r2SCAN+SOC gives the (100) surface of SrIr2SnSb [P4/nmm] (4.4 Å film) a density of states within about 0.2 eV of the Fermi level of 0.611 states/eV per atom.

r²SCAN predicts that V_Sc (q = 0) in tetragonal Ga2Ru2Sc [P4/mbm] (30-atom cell) (remark: doubtful: the cell's symmetry or starting geometry may have kept it from a lower structure) has a mean outward shift of the defect site's first shell of neighbours of -0.130 Å and a largest shift of a host atom of 1.279 Å.